Formula; Space group; System; Theory; Remark; Result
SrAg7Zn5; C2; Ga substituting for Zn (next to 6 Ag and 4 Zn), 1 in 10; vdW-DF; doubtful: it includes the strain energy of another functional's geometry; substitution energy E_sub 0.18 eV
Al5N4P; #119; neutral N vacancy defect (site 1 of 2), 50-site supercell, all Δμ = 0 relative to the elemental phases; DFT-PBEsol; -; E_form 4.65 eV
CsCrTe2; #166; -; DFT-r2SCAN; -; average volume per atom 33.0 Å3/atom
HfN; P63/mmc; (10-10) surface, 5.4 Å film; DFT-HSE06; doubtful: it includes the strain energy of another functional's geometry; surface formation energy 2.04 J m⁻²
MgVO3; Cmcm; (010) surface, 10.1 Å film; DFT-r2SCAN; -; magnetic moment per atom 0.20 μ_B/atom
In2Se; #12; (001) face, 12.2 Å thick; DFT-r2SCAN; -; IP 4.30 eV
Ti2W; #139; (110) face, 9.0 Å thick; DFT-r2SCAN; -; "mean NN distance 2.602 angstrom; slab thickness d between the centres of the outermost atoms 6.623 angstrom; separation of the closest pair of atoms 2.552 angstrom"
Rb2ReFCl5; #107; neutral Re vacancy defect, simulation box of 36 atoms; DFT-HSE06; -; "computed maximum gap around the Fermi energy 0.611 eV; computed E_LUMO − E_HOMO 0.000 eV; M_tot per cell 5 μ_B; largest on-site spin moment 1.146 μ_B"
Ag5In; P-62m; -; DFT-PBEsol; -; DOS within ~0.4 eV of EF 0.277 states/eV per atom
Y2Fe3Al; #194; neutral Al vacancy defect, simulation box of 36 atoms; DFT-r2SCAN; -; "DOS within ~0.4 eV of EF 0.996 states/eV per atom; spin polarization ratio near the Fermi energy -46.40 %; M_tot per cell 35.68 μ_B; largest on-site spin moment 2.748 μ_B"
Sc2GaAl2N5; #160; Ge replacing Al (site 2 of 2), substituted fraction x = 1/8; DFT-PBEsol; -; "computed maximum gap around the Fermi energy 1.093 eV; computed E_LUMO − E_HOMO 0.000 eV"
Bi2InSe4I; #12; neutral Kr interstitial, 24-site supercell, all Δμ = 0 relative to the elemental phases; DFT-HSE06; doubtful: it includes the strain energy of another functional's geometry; E_form 2.02 eV
AgCu7; Cmmm; Li substituting for Ag, 1 in 4; BEEF-vdW; doubtful: it includes the strain energy of another functional's geometry; substitution energy E_sub -0.59 eV
CrRh6Ga; #123; neutral Ga on the Rh site (next to 4 Ga and 8 Rh), 32-site supercell, all Δμ = 0 relative to the elemental phases; MACE-MPA-0 (machine-learned potential); -; E_form -0.38 eV
Fe5CoPt4; #47; (110) face, 6.5 Å thick; DFT-PBEsol; -; vacuum work function 5.12 eV
Ti2NbRu6Al3; P-3m1; Ta substituting for Nb, 1 in 4; HSEsol; -; DOS within ~0.4 eV of EF 0.540 states/eV per atom
Bi3SeS3; #11; (010) face, 9.6 Å thick; mBEEF; -; vacuum work function 4.29 eV
Co4Zn; #87; (101) face, 8.9 Å thick; MACE-MPA-0 (machine-learned potential); -; surface formation energy 2.24 J m⁻²
CdGaNO; #29; -; DFT-HSE06; -; formation energy from the elements -0.80 eV per atom
TiTaCo3Cu; #160; W replacing Ti, substituted fraction x = 1/4; DFT-r2SCAN; -; DOS within ~0.4 eV of EF 1.203 states/eV per atom
Ti3Te; #223; -; DFT-r2SCAN; -; lattice parameter a 5.181 angstrom
Zr6GeSb2; #189; (10-10) face, 13.0 Å thick; BEEF-vdW; -; vacuum work function 3.91 eV
ordered Cd0.4Hg0.6Te; #8; -; rev-vdW-DF2; -; computed E_LUMO − E_HOMO 0.000 eV
Sc2Ir; #227; Ti replacing Sc (6-fold site), substituted fraction x = 1/16; DFT-PBEsol; -; DOS within ~0.4 eV of EF 0.817 states/eV per atom